First-principles data

We ran TASK on the N_Si point defect near the Si3N4/Si(001) interface (4.3 Å into the Si from interface 1) (remark: one site in one model; a metastable level in HSE06; the same calculation in HSE06 missed its lab check) and found that its transition level above valence band of Si (+1/0) is 0.79 eV and its transition level above valence band of Si (0/-1) is 0.68 eV.
We ran DFT-HSE06 on a vacancy on the Si site near the interface of the HfO2/SiO2 layers on Si(110) (2.8 Å into the Si from interface 1, the upper (110) face of Si against SiO2, at a site bonded to 4 Si) (remark: one site in one model; one charge is only metastable; this method missed its lab check) and found that its transition level above valence band of Si (0/-2) is 1.30 eV, its transition level below conduction band of Si (0/-2) is -0.17 eV, its transition level above valence band of amorphous SiO2 (0/-2) is 4.84 eV, its transition level below conduction band of amorphous SiO2 (0/-2) is 2.63 eV, its transition level above valence band of amorphous HfO2 (0/-2) is 4.16 eV and its transition level below conduction band of amorphous HfO2 (0/-2) is 1.40 eV.
We ran TASK on Si-site N complexed with H in the vicinity of the Si(001)–Si4O5N2 interface (7.3 Å into the Si from interface 1) (remark: one site in one model; one charge is only metastable; the same calculation in HSE06 missed its lab check) and found that its transition level above valence band of Si (+2/+1) is -0.60 eV.
We ran TASK on a Si vacancy near the interface of SiO2 on Si(001) under 1.5% biaxial tension (2.1 Å into the Si from interface 1, at a site bonded to 4 Si) (remark: one site in one model; the defect moves or rebonds away from this site; includes a wider rearrangement of the stack; its rebonding leaves an atom further out short of a bond; the same calculation in HSE06 missed its lab check) and found that its transition level above valence band of Si (0/-1) is 0.28 eV.
We ran HISS on interstitial H near the interface of Si2N2O on Si(001) (8.4 Å into the Si from interface 1, bonded to 2 Si at charge +1, bonded to 1 Si at charge -1) (remark: one site in one model; the same calculation in HSE06 missed its lab check) and found that its transition level above valence band of Si (+1/-1) is 1.11 eV.
We ran DFT-HSE06 on interstitial H near the interfaces of Hf0.5Zr0.5O2 on an interfacial SiO2 layer on Si(001) (0.7 Å into the amorphous SiO2 from interface 2, the first interface of SiO2 with Hf0.5Zr0.5O2, bonded to 1 O at charge +1, bonded to 1 Hf + 1 Zr at charge -1) (remark: one site in one model; its depth differs with its charge; this method missed its lab check) and found that its transition level above valence band of Si (+1/-1) is 0.55 eV, its transition level below conduction band of Si (+1/-1) is 0.58 eV, its transition level above valence band of amorphous SiO2 (+1/-1) is 4.07 eV, its transition level below conduction band of amorphous SiO2 (+1/-1) is 3.40 eV, its transition level above valence band of amorphous Hf0.5Zr0.5O2 (+1/-1) is 3.65 eV and its transition level below conduction band of amorphous Hf0.5Zr0.5O2 (+1/-1) is 1.66 eV.